First-principles data

With DFT-LDA, we obtain for Ti substituting for In in a sheet of InSbSe3 (1 in 4) (remark: doubtful) a work function of 5.07 eV.

Calculations on Sc3RuGa2Al3 [P-62m] with HSE06 hybrid DFT yield an elastic constant C33 of 190.8 GPa, an elastic constant C44 of 90.43 GPa, a Poisson's ratio (Hill average) of 0.217, a longitudinal speed of sound in a polycrystal of 6.516 km/s, a transverse speed of sound in a polycrystal of 3.916 km/s and an elastic Debye temperature of 495.4 K.

With DFT-LDA, we obtain for a (100)-oriented surface of SrCaZnP2 [Cmc21] (8.2 Å film) an electron affinity of 3.20 eV.

With SevenNet-l3i5 (machine-learned potential), we obtain for IrCo2AgAl4 [R-3m] an elastic constant C44 of 39.09 GPa, a Poisson's ratio (Hill average) of 0.377, a longitudinal speed of sound in a polycrystal of 5.126 km/s, a transverse speed of sound in a polycrystal of 2.280 km/s and an elastic Debye temperature of 323.4 K.

With HSE06 hybrid DFT, we obtain for Cr substituting for Ru in LaRuSbO6 [P312] (1 in 6) a calculated widest gap near the Fermi level of 0.748 eV, a calculated gap between filled and empty levels of 0.000 eV, a net spin moment of the cell of 14 μB and a largest spin moment on one atom of 2.619 μB.

Calculations on the neutral V_As defect in InB3P2As2 [Amm2] (72-atom cell, from the pure elements) with DFT (PBEsol) yield a formation energy of -0.84 eV.

Calculations on the As_Mg defect in MgAl2O4 [I41/amd] (1 in 4) with DFT (PBEsol) yield a net spin moment of the cell of 0.999 μB and a largest spin moment on one atom of 0.385 μB.

Calculations on a film with its surfaces parallel to the (110) planes of SrCa2Al (about 8 Å thick (on the ordered crystal's own axes), with Sc for the outermost Ca) with r2SCAN meta-GGA yield a density of states within about 0.2 eV of the Fermi level of 1.271 states/eV per atom.

Calculations on the neutral Ta_i defect in Ag3TaSe2Te2 [Cmm2] (32-atom cell) with DFT (PBEsol) yield a largest shift of a host atom of 0.662 Å.

With HSEsol, we obtain for Cr2Se2ClI [Pmm2] a calculated widest gap near the Fermi level of 0.837 eV, a calculated gap between filled and empty levels of 0.837 eV and a largest spin moment on one atom of 3.146 μB.

Calculations on BaRhTeO6 [P312] with DFT (PBEsol) yield a volume of 15.2 Å³/atom.

Calculations on NbWMo2Si2Ge6 [Imm2] with DFT (PBEsol) yield a density of states within about 0.4 eV of the Fermi level of 0.298 states/eV per atom and an energy of mixing from WMoSiGe3 and NbMoSiGe3 in the Amm2 structure of -0.718 meV/atom.

With vdW-DF, we obtain for a (11-20)-oriented surface of Ba2CuZn [R3m] (4.5 Å film) a work function of 1.22 eV.

Calculations on Pd2Ni2GeTi [P4mm] with DFT (PBEsol) (remark: doubtful: the average over energy may be far from the value at the Fermi level itself, and can even change the other way) yield a density of states within about 0.4 eV of the Fermi level of 0.541 states/eV per atom.

Calculations on RuOsTe4 [P2/m] with r2SCAN meta-GGA yield a lattice constant a of 5.328 Å, a lattice constant b of 4.056 Å and a lattice constant c of 6.439 Å.

With PET-MAD-S 1.6 (machine-learned potential), we obtain for Fr8Hg2AsP3 [Pm] a volume of 45.9 Å³/atom.

Calculations on the neutral V_Te defect (6-fold site) in Pd2Te3 [R-3m] (35-atom cell, Pd-rich) with mBEEF (remark: doubtful: it includes the strain energy of another functional's geometry) yield a formation energy of 0.73 eV.

With rVV10, we obtain for the Ga_Co defect in Ru3CoAl4 [P4/mmm] (1 in 4) a density of states within about 0.4 eV of the Fermi level of 0.648 states/eV per atom.

Calculations on the Ca_Bi defect in tetragonal zircon BiVO4 [I41/amd] (1 in 6) with rMS-RPBEl (remark: doubtful: it includes the strain energy of another functional's geometry) yield a substitution energy of -2.72 eV.

With PET-OMat-S (machine-learned potential), we obtain for LaAuGa2 [Cmcm] a bulk modulus of 74 GPa.

Calculations on Sr2AgCu3Sb4 [P-4m2] with optB88-vdW yield a density of states within about 0.4 eV of the Fermi level of 0.320 states/eV per atom.

Calculations on Nb7S12 [C2/m] with vdW-DF3-opt2 yield a calculated band gap of 0.00 eV.

Calculations on a film with its surfaces parallel to the (001) planes of Au4Ag3In2 (about 8 Å thick (on the ordered crystal's own axes), with Ni for the outermost Ag) with r2SCAN meta-GGA yield a density of states within about 0.2 eV of the Fermi level of 0.518 states/eV per atom.

With DFT (PBEsol), we obtain for the (010) surface of Ti2Ru [Cmcm] (6.6 Å film) a density of states within about 0.2 eV of the Fermi level of 1.484 states/eV per atom.

Calculations on As substituting for S (site 1 of 2) in GaSH [P1] (1 in 8) with r2SCAN+D3(BJ) yield a lattice constant a of 3.642 Å, a lattice constant b of 3.643 Å, a lattice constant c of 9.937 Å, a mean distance from the doped site to its 3 nearest neighbours of 2.369 Å and a change in volume per atom of 1.409 %.

With DFT (PBEsol), we obtain for a neutral O vacancy (site 2 of 3) in Sn3GeO8 [C222] (36-atom cell, from the pure elements) a formation energy of 3.66 eV.

Calculations on the Pb_Pt defect in BaPtN [P42/mmc] (1 in 8) with SCAN yield a density of states within about 0.4 eV of the Fermi level of 0.390 states/eV per atom.

Calculations on the Ni_Nb defect (6-fold site) in Nb3Si2 [P4/mbm] (1 in 18) with r2SCAN meta-GGA yield a substitution energy of 1.58 eV.

Calculations on the Ta_Zr defect (next to 12 Zn and 4 Zr) in ScZr3Zn8 [P3m1] (1 in 9) with DFT-LDA yield a density of states within about 0.4 eV of the Fermi level of 0.920 states/eV per atom.

With r2SCAN+SOC, we obtain for a (11-20)-oriented surface of GaAl4P2As3 [R3m] (4.0 Å film) a surface energy of 0.70 J/m2.

Calculations on the Br_Se defect (site 5 of 7) in Hf3ZrSe7Te [P3m1] (1 in 21) with revTPSS (remark: doubtful: it includes the strain energy of another functional's geometry) yield a substitution energy of 0.03 eV.

Calculations on the Bi_Sb defect in RbGaSbH [P3m1] (1 in 9) with PET-MAD-S 1.6 (machine-learned potential) yield a substitution energy of 0.31 eV.